Relaxed structures from a DFT study of the Cd vacancy at the Cd core of the 30° Shockley partial in CdTe (F-43m)

They can include metastable forms and reference structures, such as a clean host or a free molecule. Learned potentials proposed many of the starting structures, and made any amorphous part.

The defect in the dipole's cell (Cd287Te288), relaxed in r2SCAN:
575
Lattice="24.8616 -22.7179 1.0841 23.4425 22.7179 -1.3517 0 0 18.5481" pbc="T T T"
Cd 33.175 11.815 -0.66
Cd 17.089 11.796 -0.554
Te 27.88 7.073 -0.452
Cd 30.552 8.023 -0.518
Te 22.472 10.845 -0.487
Te 30.509 10.859 -0.545
Cd 25.153 11.795 -0.483
Te 17.122 14.645 -0.548
Te 25.17 14.638 -0.456
Cd 19.81 15.585 -0.466
Cd 27.846 15.594 -0.494
Cd 22.487 8.001 -0.449
Te 19.88 18.428 -0.377
Te 27.902 18.436 -0.401
Cd 22.568 19.383 -0.355
Cd 27.972 4.237 -0.349
Cd 25.512 0.462 -0.159
Te 30.975 -0.467 -0.103
Cd 31.116 -3.302 0.108
Cd 33.683 0.488 0.102
Te 36.645 -4.151 0.236
Te 17.766 -8.053 0.345
Cd 36.598 -6.994 0.323
Cd 14.984 -3.35 0.326
Cd 12.402 -7.171 0.615
Cd 39.371 -3.123 0.59
Te 9.721 -8.076 0.75
Te 12.367 -4.355 0.729
Te 39.233 -0.338 0.819
Cd 7.134 -3.322 0.885
Te 47.625 -0.493 0.887
Cd 44.95 0.452 0.942
Te 7.278 -0.477 1.061
Cd 4.621 0.506 1.104
Te 4.892 3.334 1.33
Cd 39.741 4.31 1.344
Cd 7.593 4.275 1.362
Te 7.663 7.118 1.443
Te 39.917 7.134 1.414
Cd 10.369 8.023 1.546
Te 37.256 3.098 1.62
Te 13.13 3.202 1.634
Cd 34.549 8.089 1.634
Cd 13.07 11.841 1.631
Te 15.766 7.072 1.724
Te 34.527 10.913 1.652
Cd 15.779 4.225 1.784
Te 31.9 7.085 1.79
Cd 18.453 8.008 1.816
Te 18.445 10.855 1.771
Te 26.497 10.853 1.834
Cd 21.13 11.796 1.829
Cd 29.172 11.805 1.78
Te 29.174 14.643 1.819
Te 21.245 3.294 1.922
Cd 31.981 4.242 1.885
Te 23.849 7.07 1.874
Cd 26.529 8.012 1.865
Te 21.158 14.64 1.85
Cd 23.839 15.591 1.868
Cd 26.59 19.404 1.93
Te 29.314 3.285 1.971
Cd 23.929 4.23 1.964
Te 23.911 18.434 1.955
Te 18.766 -0.492 2.105
Cd 13.639 0.383 2.123
Cd 21.442 0.462 2.112
Te 26.854 -0.49 2.171
Cd 29.527 0.451 2.154
Te 35.243 -0.318 2.295
Te 24.373 -4.257 2.361
Te 32.515 -4.232 2.424
Cd 18.997 -3.318 2.406
Cd 27.054 -3.323 2.355
Cd 35.152 -3.108 2.444
Te 21.732 -19.428 2.519
Cd 24.398 -18.451 2.45
Te 24.48 -15.611 2.532
Cd 27.159 -14.655 2.506
Te 27.185 -11.812 2.519
Cd 29.868 -10.863 2.536
Te 21.781 -8.038 2.531
Te 29.863 -8.02 2.483
Cd 24.455 -7.095 2.47
Cd 32.555 -7.077 2.536
Cd 19.146 -14.657 2.627
Te 35.25 -11.841 2.612
Cd 21.813 -10.875 2.565
Te 37.942 -8.021 2.645
Te 16.359 -4.303 2.607
Te 19.141 -11.822 2.67
Cd 16.418 -7.132 2.671
Cd 40.629 -7.083 2.835
Cd 13.773 -10.911 2.852
Te 13.759 -8.086 2.913
Te 40.681 -4.236 2.896
Cd 43.381 -3.318 3.016
Cd 40.788 0.482 3.014
Cd 8.404 -7.121 3.082
Cd 11.096 -3.305 3.069
Te 8.433 -4.288 3.189
Te 43.496 -0.475 3.198
Te 11.167 -0.485 3.27
Te 3.344 -0.472 3.447
Cd 8.562 0.564 3.374
Cd 0.667 0.475 3.48
Te 41.165 3.281 3.593
Te 8.958 3.362 3.685
Cd 35.953 4.321 3.741
Cd 38.569 8.068 3.731
Cd 11.71 4.242 3.862
Te 11.705 7.086 3.889
Te 35.898 7.147 3.927
Cd 14.401 8.008 4.035
Te 14.409 10.866 3.964
Cd 33.179 11.826 3.982
Te 17.218 3.306 4.12
Te 19.819 7.087 4.148
Cd 30.551 8.025 4.103
Te 30.513 10.863 4.093
Cd 17.093 11.81 4.081
Te 17.118 14.661 4.074
Cd 27.853 15.604 4.145
Te 33.325 3.294 4.194
Cd 19.897 4.251 4.234
Te 27.88 7.072 4.184
Cd 22.505 8.018 4.191
Te 22.48 10.859 4.151
Cd 25.16 11.804 4.154
Te 25.176 14.646 4.183
Cd 19.808 15.59 4.163
Te 19.879 18.436 4.24
Te 27.912 18.446 4.24
Cd 33.501 0.428 4.324
Te 25.287 3.29 4.295
Cd 27.96 4.232 4.274
Cd 22.568 19.389 4.274
Te 14.938 -0.511 4.545
Te 22.803 -0.481 4.453
Te 30.848 -0.502 4.505
Cd 17.557 0.505 4.472
Cd 25.483 0.458 4.468
Cd 28.418 -18.442 4.744
Te 20.344 -4.26 4.731
Te 28.417 -4.261 4.685
Cd 23.012 -3.312 4.668
Cd 31.108 -3.33 4.714
Te 25.735 -19.405 4.762
Cd 20.376 -18.468 4.827
Te 28.502 -15.601 4.821
Cd 25.83 -10.877 4.835
Te 25.807 -8.037 4.791
Cd 20.428 -7.097 4.847
Cd 28.488 -7.099 4.791
Te 36.601 -4.17 4.797
Te 20.466 -15.627 4.933
Cd 23.135 -14.665 4.852
Cd 31.193 -14.659 4.855
Te 23.153 -11.825 4.879
Te 31.221 -11.812 4.856
Cd 33.916 -10.882 4.932
Te 33.921 -8.026 4.864
Cd 36.599 -7.024 4.941
Cd 15.031 -3.315 4.924
Cd 17.795 -10.887 4.994
Te 17.764 -8.054 4.988
Te 15.122 -11.822 5.161
Cd 12.417 -7.154 5.241
Cd 39.301 -3.337 5.221
Te 12.414 -4.331 5.335
Te 9.734 -8.062 5.39
Cd 7.144 -3.304 5.52
Te 39.6 -0.48 5.508
Te 47.573 -0.484 5.495
Cd 44.89 0.468 5.506
Te 7.368 -0.464 5.741
Cd 12.481 0.388 5.686
Cd 4.691 0.492 5.781
Cd 39.922 4.306 5.918
Te 4.907 3.328 5.975
Cd 7.61 4.269 6.014
Te 39.92 7.133 6.037
Cd 37.187 0.734 6.07
Te 7.67 7.112 6.098
Te 13.025 3.198 6.17
Te 37.214 3.495 6.209
Cd 10.382 7.999 6.233
Cd 34.548 8.064 6.246
Te 34.532 10.893 6.285
Cd 13.064 11.84 6.269
Cd 15.739 4.126 6.393
Te 15.736 7.003 6.359
Te 31.893 7.09 6.426
Te 18.432 10.835 6.404
Cd 29.176 11.809 6.416
Cd 31.965 4.254 6.467
Te 23.857 7.075 6.514
Cd 18.414 7.98 6.453
Cd 26.536 8.017 6.501
Te 26.501 10.857 6.471
Cd 21.116 11.784 6.466
Te 21.147 14.632 6.481
Te 29.18 14.648 6.456
Cd 23.829 15.585 6.502
Te 21.259 3.297 6.569
Te 29.308 3.292 6.606
Cd 23.939 4.237 6.608
Te 23.899 18.43 6.586
Cd 26.578 19.396 6.564
Te 18.835 -0.499 6.807
Te 26.839 -0.489 6.804
Te 34.827 -0.496 6.804
Cd 21.498 0.47 6.787
Cd 29.51 0.465 6.806
Te 24.37 -4.257 6.992
Cd 27.05 -3.321 6.989
Te 21.71 -19.422 7.139
Cd 24.385 -18.453 7.076
Cd 27.15 -14.657 7.136
Te 29.853 -8.029 7.117
Cd 24.454 -7.096 7.105
Te 32.499 -4.249 7.058
Cd 18.993 -3.337 7.052
Cd 35.205 -3.327 7.094
Te 24.471 -15.614 7.164
Te 27.178 -11.815 7.154
Cd 21.816 -10.873 7.201
Cd 29.862 -10.873 7.167
Te 21.778 -8.036 7.166
Cd 32.542 -7.096 7.165
Cd 19.151 -14.652 7.256
Te 35.251 -11.857 7.263
Te 19.143 -11.821 7.305
Te 37.942 -8.02 7.279
Cd 16.414 -7.112 7.307
Te 16.344 -4.286 7.254
Cd 13.769 -10.899 7.485
Cd 40.64 -7.115 7.479
Te 40.691 -4.26 7.545
Te 13.753 -8.074 7.552
Cd 43.402 -3.345 7.649
Cd 8.41 -7.112 7.719
Cd 11.128 -3.35 7.672
Te 8.446 -4.277 7.824
Cd 40.962 0.508 7.835
Te 43.6 -0.501 7.858
Te 11.393 -0.567 8.053
Te 3.29 -0.477 8.052
Cd 0.618 0.482 8.083
Cd 8.709 0.492 8.093
Te 8.975 3.31 8.337
Te 41.173 3.313 8.255
Cd 38.588 8.067 8.364
Cd 11.739 4.093 8.532
Te 11.721 6.981 8.547
Cd 35.874 4.363 8.56
Te 35.9 7.175 8.572
Te 14.402 10.851 8.597
Cd 33.179 11.808 8.612
Cd 14.389 7.991 8.66
Cd 30.549 8.024 8.747
Te 30.51 10.859 8.731
Cd 17.089 11.794 8.716
Te 17.121 14.646 8.719
Te 17.159 3.271 8.76
Te 33.279 3.312 8.831
Te 19.801 7.058 8.777
Te 27.879 7.076 8.825
Cd 22.487 8.001 8.824
Te 22.471 10.846 8.785
Cd 25.152 11.795 8.79
Te 25.168 14.639 8.816
Cd 19.812 15.58 8.802
Cd 27.845 15.594 8.78
Te 25.297 3.292 8.937
Cd 19.854 4.212 8.863
Cd 27.967 4.241 8.918
Te 19.883 18.426 8.885
Te 27.9 18.436 8.872
Cd 22.573 19.385 8.914
Te 14.691 -0.604 9.029
Cd 17.373 0.45 9.044
Te 22.84 -0.487 9.114
Te 30.86 -0.503 9.144
Cd 25.509 0.462 9.122
Cd 33.496 0.503 9.12
Te 28.417 -4.259 9.321
Cd 23.022 -3.321 9.307
Te 25.72 -19.403 9.39
Cd 28.406 -18.44 9.369
Te 25.806 -8.034 9.428
Cd 28.49 -7.101 9.429
Te 20.354 -4.265 9.374
Cd 31.108 -3.34 9.36
Cd 20.41 -18.455 9.469
Te 28.49 -15.6 9.453
Cd 23.142 -14.662 9.489
Cd 31.175 -14.648 9.486
Te 23.154 -11.822 9.517
Te 31.215 -11.804 9.492
Cd 25.832 -10.876 9.474
Te 33.915 -8.016 9.5
Cd 20.43 -7.101 9.488
Te 36.618 -4.187 9.472
Te 20.467 -15.618 9.57
Cd 17.796 -10.886 9.628
Cd 33.908 -10.869 9.562
Te 17.764 -8.055 9.618
Cd 36.603 -7.057 9.587
Cd 14.985 -3.351 9.601
Te 15.123 -11.825 9.79
Cd 12.403 -7.173 9.89
Cd 39.332 -3.365 9.877
Te 9.723 -8.082 10.026
Te 12.367 -4.357 10.005
Cd 7.133 -3.322 10.16
Te 39.612 -0.498 10.186
Te 47.622 -0.489 10.151
Cd 44.953 0.469 10.187
Te 7.274 -0.477 10.332
Cd 4.616 0.505 10.37
Te 4.888 3.333 10.602
Cd 7.591 4.274 10.636
Cd 39.944 4.345 10.601
Te 7.661 7.117 10.717
Te 39.924 7.158 10.685
Cd 37.236 0.737 10.843
Cd 10.367 8.02 10.82
Te 13.13 3.201 10.909
Te 37.241 3.496 10.905
Cd 34.548 8.076 10.907
Te 34.531 10.9 10.927
Cd 13.069 11.829 10.907
Te 15.764 7.072 10.998
Te 18.443 10.856 11.043
Cd 15.779 4.225 11.058
Te 23.848 7.07 11.149
Te 31.896 7.092 11.068
Cd 18.452 8.008 11.089
Cd 26.526 8.014 11.141
Te 26.496 10.854 11.108
Cd 21.129 11.794 11.101
Cd 29.171 11.804 11.055
Te 21.156 14.639 11.121
Te 29.172 14.643 11.092
Cd 23.838 15.592 11.14
Te 21.247 3.294 11.198
Te 29.307 3.285 11.249
Cd 23.931 4.23 11.242
Cd 31.954 4.263 11.157
Te 23.909 18.435 11.227
Cd 26.589 19.405 11.203
Te 18.768 -0.492 11.382
Cd 13.638 0.382 11.397
Cd 21.446 0.462 11.393
Te 26.855 -0.49 11.456
Te 34.854 -0.493 11.479
Cd 29.525 0.458 11.461
Te 24.374 -4.256 11.636
Cd 27.055 -3.324 11.633
Cd 24.397 -18.451 11.719
Cd 24.456 -7.094 11.745
Te 32.494 -4.252 11.703
Cd 18.997 -3.318 11.681
Te 21.719 -19.417 11.786
Te 24.474 -15.611 11.804
Cd 27.155 -14.658 11.779
Te 27.18 -11.816 11.793
Cd 21.818 -10.871 11.839
Cd 29.865 -10.873 11.811
Te 21.781 -8.035 11.805
Te 29.853 -8.028 11.757
Cd 32.545 -7.105 11.816
Cd 35.195 -3.35 11.766
Cd 19.164 -14.642 11.9
Te 19.143 -11.812 11.943
Te 35.247 -11.843 11.887
Te 37.944 -8.028 11.926
Cd 16.418 -7.134 11.945
Te 16.359 -4.306 11.882
Cd 13.776 -10.918 12.126
Cd 40.643 -7.126 12.125
Te 13.759 -8.093 12.187
Te 40.697 -4.272 12.203
Cd 43.407 -3.352 12.295
Cd 11.095 -3.306 12.343
Cd 8.403 -7.123 12.355
Te 8.432 -4.289 12.463
Te 11.165 -0.485 12.543
Te 43.608 -0.507 12.497
Cd 40.974 0.51 12.538
Cd 8.559 0.564 12.646
Te 3.344 -0.471 12.716
Cd 0.669 0.478 12.747
Te 41.182 3.317 12.912
Te 8.956 3.361 12.958
Cd 38.594 8.064 13.036
Cd 11.709 4.24 13.135
Te 11.703 7.084 13.163
Te 35.905 7.172 13.218
Te 14.406 10.864 13.243
Cd 35.889 4.36 13.283
Cd 14.4 8.006 13.31
Cd 33.181 11.82 13.257
Te 17.217 3.306 13.394
Te 19.817 7.088 13.421
Cd 30.547 8.025 13.394
Te 22.477 10.86 13.425
Te 30.514 10.861 13.368
Cd 17.094 11.798 13.36
Cd 25.158 11.806 13.428
Te 17.122 14.648 13.367
Cd 19.813 15.578 13.443
Cd 27.85 15.604 13.418
Te 33.291 3.305 13.486
Cd 19.896 4.252 13.508
Te 27.878 7.07 13.46
Cd 22.502 8.019 13.465
Te 25.174 14.647 13.456
Te 19.885 18.422 13.528
Te 27.91 18.447 13.513
Te 25.292 3.289 13.573
Cd 27.964 4.233 13.567
Cd 22.572 19.383 13.553
Te 22.815 -0.477 13.732
Cd 17.555 0.504 13.746
Te 14.936 -0.512 13.819
Te 30.881 -0.501 13.793
Cd 25.497 0.458 13.763
Cd 33.52 0.5 13.836
Cd 23.014 -3.309 13.944
Te 25.729 -19.403 14.033
Cd 28.415 -18.443 14.016
Te 20.346 -4.258 14.006
Te 28.424 -4.255 13.962
Cd 31.117 -3.336 14.02
Cd 20.418 -18.45 14.121
Te 28.5 -15.601 14.094
Cd 23.143 -14.659 14.129
Cd 31.192 -14.66 14.13
Te 31.22 -11.813 14.132
Cd 25.833 -10.873 14.111
Te 25.809 -8.032 14.066
Te 33.919 -8.027 14.145
Cd 20.429 -7.095 14.123
Cd 28.491 -7.095 14.07
Te 36.621 -4.183 14.124
Te 20.469 -15.614 14.213
Te 23.156 -11.82 14.155
Cd 33.916 -10.885 14.21
Cd 36.604 -7.05 14.233
Cd 15.03 -3.316 14.198
Cd 17.798 -10.884 14.274
Te 17.765 -8.053 14.263
Te 15.126 -11.827 14.437
Cd 12.416 -7.156 14.514
Cd 39.336 -3.335 14.531
Te 12.413 -4.333 14.607
Te 9.734 -8.068 14.662
Cd 7.141 -3.303 14.792
Te 47.614 -0.491 14.778
Cd 44.948 0.478 14.828
Te 39.643 -0.494 14.862
Te 7.366 -0.464 15.013
Cd 12.478 0.387 14.959
Cd 4.689 0.493 15.054
Te 4.905 3.329 15.247
Cd 7.608 4.268 15.287
Cd 39.952 4.305 15.295
Te 39.931 7.134 15.337
Te 13.024 3.197 15.443
Te 7.67 7.111 15.372
Cd 10.381 7.999 15.508
Cd 13.063 11.844 15.549
Cd 37.29 0.738 15.636
Te 37.247 3.504 15.605
Te 15.735 7.002 15.633
Cd 34.547 8.067 15.557
Te 34.532 10.896 15.563
Cd 15.737 4.125 15.666
Te 31.896 7.083 15.705
Cd 18.414 7.977 15.729
Te 18.432 10.831 15.684
Te 26.5 10.858 15.744
Cd 21.116 11.781 15.743
Cd 29.175 11.81 15.691
Te 29.179 14.649 15.728
Te 21.258 3.299 15.842
Cd 31.973 4.249 15.832
Te 23.855 7.076 15.787
Cd 26.534 8.019 15.779
Te 21.149 14.628 15.764
Cd 23.829 15.583 15.779
Cd 26.578 19.395 15.841
Te 29.316 3.281 15.887
Cd 23.939 4.238 15.883
Te 23.9 18.427 15.866
Te 18.835 -0.499 16.08
Te 26.88 -0.48 16.088
Cd 21.496 0.471 16.06
Cd 29.568 0.454 16.132
Te 34.875 -0.481 16.168
Te 24.377 -4.251 16.266
Te 32.508 -4.239 16.349
Cd 18.994 -3.337 16.327
Cd 27.056 -3.314 16.27
Te 21.717 -19.412 16.437
Cd 24.392 -18.449 16.357
Te 24.476 -15.61 16.441
Cd 27.155 -14.653 16.412
Te 27.181 -11.811 16.43
Cd 29.865 -10.867 16.444
Te 21.783 -8.031 16.441
Te 29.857 -8.023 16.393
Cd 24.459 -7.09 16.382
Cd 35.221 -3.331 16.445
Cd 19.16 -14.646 16.548
Te 35.25 -11.857 16.54
Cd 21.82 -10.868 16.478
Cd 32.545 -7.086 16.452
Te 16.344 -4.285 16.528
Te 19.148 -11.815 16.583
Te 37.938 -8.018 16.573
Cd 16.414 -7.111 16.583
Cd 13.77 -10.899 16.763
Te 13.754 -8.074 16.824
Cd 40.635 -7.11 16.768
Te 40.69 -4.265 16.854
Cd 43.394 -3.35 16.933
Cd 11.127 -3.35 16.944
Cd 8.409 -7.112 16.99
Te 8.445 -4.277 17.096
Te 43.636 -0.513 17.14
Te 11.391 -0.567 17.326
Te 3.301 -0.479 17.332
Cd 40.981 0.422 17.337
Cd 0.633 0.483 17.378
Cd 8.707 0.492 17.366
Te 8.974 3.31 17.61
Te 41.186 3.287 17.598
Cd 38.58 8.073 17.667
Cd 11.739 4.093 17.806
Te 11.721 6.981 17.821
Te 35.902 7.166 17.862
Cd 14.389 7.992 17.935
Te 14.403 10.85 17.873
Te 17.158 3.271 18.033
Te 33.323 3.289 18.128
Cd 19.853 4.211 18.137
Cd 35.956 4.353 18.079
Te 19.802 7.057 18.052
Te 25.298 3.293 18.208
Te 14.689 -0.603 18.301
Cd 17.37 0.45 18.316
Te 22.841 -0.486 18.383
Cd 28.411 -18.438 18.645
Te 20.356 -4.263 18.647
Te 28.429 -4.245 18.595
Cd 23.024 -3.319 18.581
Te 25.727 -19.402 18.669
Te 28.494 -15.598 18.728
Cd 25.836 -10.868 18.75
Te 25.814 -8.027 18.703
Cd 28.498 -7.086 18.707
Cd 20.386 -18.458 18.774
Cd 23.147 -14.659 18.769
Cd 31.178 -14.644 18.761
Te 23.159 -11.818 18.792
Te 31.218 -11.8 18.767
Cd 33.911 -10.859 18.838
Te 33.924 -8.01 18.776
Cd 20.431 -7.099 18.763
Te 20.478 -15.618 18.853
Cd 17.798 -10.884 18.908
Te 15.124 -11.817 19.066
